gallium(III) arsenide (F4̄3m, No. 216), Ga_As antisite at the Ga core of the Lomer edge dislocation, Burgers vector 1/2⟨110⟩, line along ⟨110⟩, glide plane (001), core structure: 5/7 ring, one defect per 16.0 Å of line; r2SCAN (remark: the crystal between the cell's cores is strongly sheared); nearest-neighbour distance of Ga in the bulk, charge state -1: 2.38 angstrom; Löwdin atomic charge on Ga in the bulk (q = -1): -0.25 e; Hirshfeld moment on the Ga atom in the bulk crystal (q = -1): 0.20 μ_B
indium(III) phosphide (F4̄3m, No. 216), gallium on the phosphorus sublattice at the P-core 90° Shockley partial dislocation, Burgers vector 1/6⟨112⟩, line along ⟨110⟩, glide plane (111), core structure: glide set, with the double-period reconstruction, one defect per 16.7 Å of line; r2SCAN; distance between Ga and its closest neighboring atom at the core, charge 0: 2.33 angstrom; net atomic charge of Ga at the dislocation core from Löwdin population analysis, charge state 0: -0.08 e; core-centre distance of the minimum-energy site, charge 0: 1.1 angstrom; excess Voronoi volume, in the undecorated dislocation core, of the lowest-energy site for defect charge 0: -5.8 %
SiC (F-43m), Ga on Si's site at the C core of the Lomer edge dislocation, Burgers vector 1/2⟨110⟩, line along ⟨110⟩, glide plane (001), core structure: 5/7 ring, one defect per 12.3 Å of line; r2SCAN (remark: the crystal between the cell's cores is strongly sheared); distance between Ga and its closest neighboring atom at the core, charge -1: 2.05 angstrom; net atomic charge of Ga at the dislocation core from Löwdin population analysis, charge state -1: 0.51 e; core-centre distance of the minimum-energy site, charge -1: 3.1 angstrom; excess Voronoi volume, in the undecorated dislocation core, of the lowest-energy site for defect charge -1: 19.8 %